Calculated properties

Compound; Case; Theory; Remark; Ea from the adsorbed reactant [eV]
the reaction Ru(cyclo[CH2CHCHCHCHCH])(cymene)* → Ru(cymene)* + cyclo[CH2CHCHCHCHCH]* on Ru(10-11); cymene: p-cymene; r2SCAN+rVV10//rev-vdW-DF2; "the same calculation in rev-vdW-DF2 missed its lab check; the barrier may be too low, as DFT didn't follow the whole path; the barrier may be far too high, as the path may not begin at the reactant's lowest pose"; 0.98